{"compound": "hexagonal ArHgXe₃₄", "space_group": "P6̄m2, No. 187", "system": "(0001) surface", "method": "r2SCAN+rVV10", "surface energy [J m⁻²]": 0.1}
{"compound": "tetragonal TaHg₂Ga", "space_group": "P4/mmm, No. 123", "system": "(111) surface", "method": "r2SCAN", "electron work function [eV]": 4.6}
{"compound": "SbB3N3Cl3", "space_group": "P21", "method": "r2SCAN+rVV10", "mass per unit volume [g/cm3]": 2.63, "energy relative to the most stable decomposition products [meV atom⁻¹]": 31, "cohesive energy per atom [eV/atom]": 5.23}
{"compound": "tetragonal Mo₅Ge₃", "space_group": "I4/mcm, No. 140", "system": "(112) surface", "method": "r2SCAN", "electron work function [eV]": 4.2}
{"compound": "tetragonal Ba₃₈O₃₉", "space_group": "I4/m, No. 87", "method": "HSE06", "theoretical band gap [eV]": 0.0}
{"compound": "rhombohedral LaAgTe₂", "space_group": "R3̄m, No. 166", "method": "HSE06", "theoretical band gap [eV]": 1.7}
{"compound": "triclinic Li₃Cu₃Zn₂Al₆SeS₁₃", "space_group": "P1, No. 1", "method": "r2SCAN", "bulk modulus K [GPa]": 68}
{"compound": "monoclinic Li₂NiCoO₄", "space_group": "P2/m, No. 10", "method": "r2SCAN+U", "elastic shear modulus [GPa]": 61, "elastic modulus [GPa]": 161}
{"compound": "cubic MgIr", "space_group": "Pm3̄m, No. 221", "system": "(110) surface", "method": "r2SCAN+rVV10", "electron work function [eV]": 4.2}
{"compound": "tetragonal ordered Sr₀.₂₅Ca₀.₇₅Se₀.₅S₀.₅", "space_group": "I4/mmm, No. 139", "system": "face: (0 0 1)", "method": "r2SCAN+rVV10", "relative area of the {001} form in the equilibrium morphology [%]": 34}
{"compound": "MnP-type molybdenum monoarsenide", "method": "r2SCAN", "E_form [eV/atom]": -0.3}
{"compound": "MgBe3Te4", "space_group": "P-4m2", "system": "interstitial H", "method": "the study of a defect (r2SCAN+rVV10, against HSE06's band edges)", "ΔEf of the defect at midgap under optimal growth conditions for its formation [eV]": 1.68}
{"compound": "trigonal ordered Mg₀.₁₂₅Zn₀.₈₇₅O", "space_group": "P3m1, No. 156", "method": "HSE06", "theoretical band gap [eV]": 2.8}
{"compound": "chalcopyrite InAlAs2", "space_group": "I-42d", "system": "(110) surface", "method": "r2SCAN+rVV10", "ionization potential [eV]": 5.4}
{"compound": "Hf3CrC3", "space_group": "Cm", "method": "r2SCAN", "magnetic moment [μ_B/atom]": 0.3}
{"compound": "Y2Tc3Ir", "space_group": "P63/mmc", "method": "PBEsol", "E_form [eV/atom]": -0.4}
{"compound": "cubic BaIr₄Bi₁₂", "space_group": "Im3̄, No. 204", "method": "r2SCAN+rVV10", "specific surface energy of the easiest face in its most favourable termination [J m⁻²]": 0.51}
{"compound": "NiPd3Hg2Al3", "space_group": "Amm2", "method": "r2SCAN", "magnetic moment [μ_B/atom]": 0.0}
{"compound": "tetragonal CuZnBeAlTe₄", "space_group": "I4̄, No. 82", "method": "r2SCAN", "mean atomic volume [Å³ per atom]": 26}
{"compound": "triclinic OsSi₂P₄", "space_group": "P1, No. 1", "method": "an optimally tuned hybrid with spin-orbit coupling", "theoretical band gap [eV]": 1.3}
{"compound": "La3Ni2Si2", "space_group": "Immm", "method": "r2SCAN", "magnetic moment [μ_B/atom]": 0.0}
{"compound": "Mg2SeS", "space_group": "Pnma", "system": "(100) surface", "method": "r2SCAN", "surface energy [J m⁻²]": 0.6}
{"compound": "monoclinic AlMo(PO₄)₃", "space_group": "P2₁/c, No. 14", "method": "r2SCAN", "elastic shear modulus [GPa]": 60, "elastic modulus [GPa]": 138}
{"compound": "monoclinic UO₂Cl₂·H₂O", "space_group": "P2₁/m, No. 11", "system": "NM calculation", "expt.": "UO2Cl2(H2O) (P21/m): formation enthalpy -381.8 kcal/mol (298 K)", "method": "r2SCAN+rVV10", "E_form [eV/atom]": -2.1}
{"compound": "Rb4Tl2PbHg8CdS16", "space_group": "F222", "method": "r2SCAN+rVV10", "mean atomic volume [Å³ per atom]": 28}
{"compound": "trigonal RbTi₅N₆", "space_group": "P3̄m1, No. 164", "method": "r2SCAN", "elastic shear modulus [GPa]": 129, "elastic modulus [GPa]": 321}
{"compound": "rhombohedral Cd₁₃TeS₁₂", "space_group": "R3̄, No. 148", "system": "(41̄3̄2) surface", "method": "r2SCAN+rVV10", "surface energy [J m⁻²]": 0.5}
{"compound": "Sr4Sb6O19", "space_group": "I41/amd", "method": "r2SCAN", "mass per unit volume [g/cm3]": 5.43, "energy relative to the most stable decomposition products [meV atom⁻¹]": 71, "cohesive energy per atom [eV/atom]": 4.74}
{"compound": "orthorhombic ordered InAs₀.₇₅P₀.₂₅", "space_group": "Pmm2, No. 25", "method": "r2SCAN+rVV10", "bulk modulus K [GPa]": 63}
{"compound": "orthorhombic Rb₂HgH₄", "space_group": "Pnma, No. 62", "method": "r2SCANh", "mean atomic volume [Å³ per atom]": 20}
{"compound": "tetragonal CsGe₂Nb₈Te₈", "space_group": "P422, No. 89", "method": "r2SCAN+rVV10", "E_form [eV/atom]": -0.7}
{"compound": "trigonal Tb₄Zr₂N₅", "space_group": "P3̄m1, No. 164", "system": "(011̄4) surface", "method": "r2SCAN", "electron work function [eV]": 2.4}